Q: What does PBEsol give for Si: silicon with 2 C and 1 O added, and 1 Si removed, structure a2760d?
A: The energy referenced to the starting point is -0.86 eV.

Task: estimate the r2SCAN meta-GGA result for HfO2: polar orthorhombic HfO2 with 2 H added, in charge state +2, structure 2ea8aa.
Answer: energy referenced to the starting point -0.78 eV